lanthanum magnesium technetium oxide (La2MgTcO6) (C2/m)
functional: HSE06
computed band gap: 3.20 eV

LiHoSn intermetallic (P63mc)
functional: HSE06
remark: 4f levels left out
computed band gap: 0.00 eV

lithium barium phosphide (LiBaP) (P-6m2)
functional: HSE06
computed band gap: 1.36 eV

CaRh3O6 (P21/m)
functional: HSE06
computed band gap: 1.31 eV